Q: What does r²SCAN+rVV10 give for La3AgSnS7(10-11) (space group P63) (remark: may be polar)?
A: The specific surface energy is 0.84 J/m^2.

Task: estimate the r²SCAN result for Pd6SnSb(101) (space group P4/mmm).
Answer: specific surface energy 1.23 J/m^2

Task: estimate the r²SCAN result for ZrAuZn2(110) (space group Cmcm).
Answer: specific surface energy 1.23 J/m^2

Task: estimate the r²SCAN result for the (011) surface of Bi11MnF36 (space group C2).
Answer: specific surface energy 0.45 J/m^2